Crystal; Space group; System; Method; Remark; Result
SiC; #186; single Shockley stacking fault (1SSF) (3,1) on the (0001) plane, 4H, Zhdanov symbol counted toward the Si-face, in-plane biaxial strain ε_∥ = +2% (tensile), one fault per 50 Å; r²SCAN; "not checked against measurements; a shift away from the gap comes only from the repetition"; "theoretical band gap narrowing 0.250 eV; valence band edge relative to the perfect crystal's -0.007 eV; conduction band edge relative to the perfect crystal's -0.256 eV"
dissociative (e,2e) ionization of gas-phase PCl2(NCO) to NCO⁺ and neutral PCl2; -; -; CCSD(T)//ωB97X-D3(BJ); not checked against measurements; thermochemical threshold energy at 0 K 15.25 eV
F in fcc Rh (at the Σ3 (112)[1-10] STGB); -; solute coverage of 1.41 nm⁻²; GGA-PBEsol; the same calculation in r2SCAN missed its lab check; segregation energy from its most stable site in bulk Rh (negative if bound) (most stable site) -1.04 eV
MoO2/MoSi2(110) (tetragonal phase, Mo/Si-terminated); -; -; optB88-vdW//rev-vdW-DF2; the same calculation in rev-vdW-DF2 missed its lab check on binding energies; "harmonic free energy of adsorption at 10 Pa (200 °C) -4.03 eV; harmonic free energy of adsorption at 10 Pa (300 °C) -3.75 eV; harmonic free energy of adsorption at 10 Pa (400 °C) -3.47 eV"
aqueous [Al(C6H4O2)(OH)(H2O)3]; -; "octahedral, singlet, ligand bound by 2 phenolic O; ligand, in any protonation state: catecholate"; ωB97M-V/SMD//B3LYP-D4 with no outer waters; -; "Wiberg bond order from Al to the ligand's phenolic O 0.46; Wiberg bond order from Al to hydroxide 0.57; lowest Wiberg bond order from Al to water 0.29; highest Wiberg bond order from Al to water 0.31"
SiMe3(NMe2) adsorbed on Si(110), with one H on each top Si atom; -; 0.80 intact molecules per nm²; r2SCAN+rVV10; -; "net Bader charge on the adsorbate -0.01 e; vacuum level shift on adsorption -0.16 eV"
aqueous-phase reaction of the F⁻ ion with the hydrogen-terminated Si10 cage that cleaves the SiH(OH)-Si bond at an edge site representing the (100) surface; -; extra explicit waters: 3, etchant: 1 M, mechanism: associative; PBE0-D3(BJ)/SMD//B3LYP-D4; "this method missed its lab check; no saddle was found, so a constrained structure stands in for it"; Gibbs energy of the second transition state relative to the separated reactants (Si-Si breaks, 25 °C) 46.7 kJ/mol
gas-phase reaction Rh(iPr-amd)(chd) + H2 → RhH(chd) + HiPr-amd; -; chd: 1,3-cyclohexadiene, iPr-amd: N,N'-diisopropylacetamidinato; r2SCAN-D4//PBE0-D3(BJ); "not checked against measurements; the saddle lies below the separated products; oxidative addition wasn't searched"; activation enthalpy at 298 K (one step, from separated reactants) 42.5 kJ/mol
ZrNi2Al5; #139; -; PBEsol + Boltzmann transport; the same calculation in r2SCAN missed its lab check; "electron mean free path at 295 K, as ρλ over the phonon-limited resistivity (along a) 12.1 nm; electron mean free path at 295 K, as ρλ over the phonon-limited resistivity (along c) 13.4 nm; current-weighted electron mean free path at 295 K (along a) 14.0 nm; current-weighted electron mean free path at 295 K (along c) 14.4 nm"
reaction Co(CH3NC(CH3)NCH2)(Me-amd)* → Co(Me-amd)* + CH3NC(CH3)NCH2* on Co(0001); -; Me-amd: N,N'-dimethylacetamidinate; r2SCAN+rVV10//rev-vdW-DF2; "the same calculation in rev-vdW-DF2 missed its lab check; its magnetic state may differ from rev-vdW-DF2's"; activation barrier from the adsorbed reactant 0.50 eV
bare monoclinic HfO2(-111); -; "O atom (in HO2; bonded to H and O, and to Hf of the surface) of reacted H2O2 (split into HO2 (on Hf) and H (on O)), coverage 0.76 per nm²"; r2SCAN+rVV10; other products may be lower; "bond length O-H 0.98 Å; bond length O-O 1.48 Å; bond length O-Hf (to the surface) 2.34 Å; height above the adsorbate-free surface's top heavy atom 1.0 Å"
non-crystalline In2O3; -; In atom (bonded to 5 O at 2.04 to 2.20 Å), quenched sample no. 1, free of defects; HSE06 on r2SCAN geometries; "such values missed their lab check, which had only other elements; a learned potential made the glass"; quadrupole coupling C_Q of ¹¹⁵In -241 MHz
InGaZnO4; #10; point defect Pt_Ga, Ga and Zn ordered in rows, charge 0, spin 1/2, about Cs symmetry, nucleus: O with 2 Ga at 1.88 to 2.15 Å and 2 Zn at 1.99 Å, 3.61 Å from the atom with the most spin; DD-PBE0 on HSE06 geometries; the sign means little, as η is near 1; quadrupole coupling eQVzz/h of ¹⁷O -2.54 MHz
the gas-phase dissociative ionization e⁻ + ZrOBr → ZrBr + O⁺ + 2 e⁻; -; -; PBE0-D3(BJ)//ωB97X-D3(BJ); "not checked against measurements; a ground state's spin is unsure"; thermochemical threshold energy at 0 K 21.46 eV
La6Ge3I5; #12; r2SCAN-optimized geometry with lattice parameters b < c < a; r2SCAN with spin–orbit coupling; without dispersion, so weakly bound layers or chains may lie too far apart; mean Fermi velocity 4.30 ×10⁵ m/s
gas-phase dissociative electron attachment e⁻ + GaH2(OSiMe3) → GaH2⁻ + OSiMe3; -; -; CCSD(T)//ωB97X-D3(BJ); not checked against measurements; thermochemical threshold energy at 0 K 3.73 eV